First-principles data

r2SCAN+D3(BJ) predicts that H2SeO4 in P212121, #19 (+1% uniaxial strain along [010]) has a longest distance from O to its first shell of neighbours of 1.624 Å and a mean transverse strain of -0.145 %.

PET-OMat-S+D3(BJ) (machine-learned potential) gives W2Mo2S7Se in Cm (-2.4% biaxial strain in the (100) plane) a volume of 17.2 Å³ per atom.

SCAN gives BaSrHf2O6 in P4/mmm, #123 (remark: doubtful) a hole mass (harmonic mean over directions) of 1.283 m_e.

HSE06 predicts that ScZnAlC2 in P-4m2 has a computed smallest direct gap of 1.464 eV.

GFN1-xTB (tight binding) predicts that NbWS2Se2 in P3m1, #156 has a volume of 17.3 Å³ per atom.

PBE predicts that a sheet of As2S3 (on the lattice of As2Se3) has a mean distance to the nearest neighbour of 2.361 Å, a height between the outermost atoms of 4.999 Å and a mean distance from the S site to its first shell of neighbours of 2.483 Å.

r2SCAN+rVV10 predicts that Na2Nb4O11 in C2/m, #12 has a formation energy of -2.79 eV per atom.

PET-OMat-S (machine-learned potential) gives Cd6GaBi in R-3m a formation energy of 0.08 eV per atom.